Computed values

PBEsol predicts that the L10 TiAl(101) / 7.2 O atoms per nm² / L10 TiAl(101) junction (listed from the bottom up, close-packed rows parallel, the two leads aligned) (remark: the same calculation in r2SCAN missed its lab check; an idealized interface) has an interface-stack work of separation, weakest plane of 2.42 J/m².